Calculated properties

Task: estimate the PBEsol result for the trititanium pentaoxide(001) surface in Cmcm (thickness t = 9.9 Å).
Answer: mean nearest-neighbour (NN) spacing 1.887 Å, slab thickness d between the centres of the outermost atoms 8.641 Å and shortest interatomic contact 1.767 Å

Task: estimate the PBE result for the AgAl(112̄0) surface in P6̄m2 (thickness t = 4.4 Å).
Answer: mean nearest-neighbour (NN) spacing 2.661 Å, slab thickness d between the centres of the outermost atoms 2.873 Å and shortest interatomic contact 2.657 Å